Calculated properties

According to DFT-r2SCAN, Co3Si2 (space group P-3m1) has a density of states within about 0.2 eV of the Fermi level of 0.347 states/eV per atom. At the HSE12s level, the (001) surface of YZrGe (space group I4/mmm) (7.9 Å film) shows a density of states within about 0.2 eV of the Fermi level of 0.854 states/eV per atom. According to DFT-r2SCAN, a (100)-oriented slab of BaNi2Si (≈10 Å thick, Ba → La substitution at the outermost Ba sites) has a density of states within about 0.2 eV of the Fermi level of 0.719 states/eV per atom. At the AM05 level, Ta5RhPt4 (space group P4/mmm) shows a density of states within about 0.2 eV of the Fermi level of 0.642 states/eV per atom. According to r2SCAN+SOC, LaRhSi2 (space group P21/m) has a density of states within about 0.2 eV of the Fermi level of 0.612 states/eV per atom. According to r2SCAN+SOC, a Ru4CuAl5(101) slab (space group P4/m) (thickness t = 11.0 Å) has a density of states within about 0.2 eV of the Fermi level of 0.388 states/eV per atom. According to r2SCAN+D3(BJ), a GeSiC(100) slab (space group I-4m2) (thickness t = 6.6 Å) has a density of states within about 0.2 eV of the Fermi level of 0.170 states/eV per atom. According to DFT-PBEsol, an AgCu2Al4(10-11) slab (space group R-3m) (thickness t = 12.0 Å) has a density of states within about 0.2 eV of the Fermi level of 0.353 states/eV per atom. According to DFT-HSE06, a Ta2NbW3Mo6(001) slab (space group Immm) (thickness t = 20.1 Å) has a density of states within about 0.2 eV of the Fermi level of 0.447 states/eV per atom. According to mBEEF, the (11-20) surface of Y3AuZn2 (space group P-3m1) (10.0 Å film) has a density of states within about 0.2 eV of the Fermi level of 0.685 states/eV per atom. According to DFT-r2SCAN, La2SbSe (space group R-3m) has a density of states within about 0.2 eV of the Fermi level of 0.430 states/eV per atom and a mean Fermi velocity of 5.724 10⁵ m/s. At the WC level, the (001) surface of TiW2 (space group I4/mmm) (14.2 Å film) shows a density of states within about 0.2 eV of the Fermi level of 1.216 states/eV per atom. According to DFT-PBEsol, a Zr3Ir2RhAl3(10-10) slab (space group P-62m) (thickness t = 18.3 Å) has a density of states within about 0.2 eV of the Fermi level of 0.662 states/eV per atom. At the DFT-HSE06 level, Y3NiIn5 (space group P-62m) shows a density of states within about 0.2 eV of the Fermi level of 0.252 states/eV per atom. At the DFT (LDA) level, a ScAlGe(100) slab (space group P4/nmm) (thickness t = 15.4 Å) shows a density of states within about 0.2 eV of the Fermi level of 0.589 states/eV per atom. According to mBEEF, the (110) surface of Ra2SrPtO6 (space group Fm-3m) (6.1 Å film) has a density of states within about 0.2 eV of the Fermi level of 1.061 states/eV per atom.